At the HSE level, ilmenite-type lithium metaarsenate (R-3) shows a computed electronic band gap of 6.0 eV.
According to HSE, Ca11Si9As16 (P1) has a computed electronic band gap of 1.2 eV.
At the G0W0 with spin-orbit coupling level, cadmium pertechnetate (P-3m1) shows a computed electronic band gap of 6.0 eV.
At the r²SCAN level, Sr12Lu23InO48 (Cm) shows a computed electronic band gap of 3.5 eV.
According to HSE, BaSeF6 (R-3m) has a computed electronic band gap of 5.5 eV.
At the r²SCAN level, Hf8F (P-3m1) (no spin) shows a computed electronic band gap of 0.0 eV.
According to r2SCANh, Cu2MgSnS4 (I-42m) has a computed electronic band gap of 1.4 eV. In the lab, it shows a band gap of 1.6 eV.
At the HSE level, ilmenite-type LiNbO3 (R-3) shows a computed electronic band gap of 5.5 eV. In the lab, LiNbO3 (R3c) shows a band gap of 4.0 eV (approximate).
At the HSE level, Ga4Al2O9 (gallium aluminum oxide) (C2/m) shows a computed electronic band gap of 4.8 eV.
At the HSE level, KCr3S5 (potassium chromium sulfide) (C2/m) shows a computed electronic band gap of 2.1 eV.
According to r²SCAN, LiSrBi intermetallic (Pnma) has a computed electronic band gap of 1.0 eV.
At the r2SCAN+rVV10 level, Ac2SnI2 (actinium tin iodide) (R-3m) shows a computed electronic band gap of 0.6 eV.
At the r²SCAN level, MnFeGa intermetallic (P4/mmm) shows a computed electronic band gap of 0.0 eV.
According to GW (G0W0@r2SCAN), Rb2CdGeSe4 (I-42m) (start: r²SCAN) has a computed electronic band gap of 3.5 eV.
According to an optimally tuned hybrid with spin-orbit coupling, chalcopyrite magnesium germanium phosphide has a computed electronic band gap of 2.2 eV. When MgGeP2 (sphalerite, F-43m) is measured, the band gap is 2.0 eV.
According to r²SCAN, Ag3CuCl4 (silver copper chloride) (Pmn21) has a computed electronic band gap of 0.8 eV.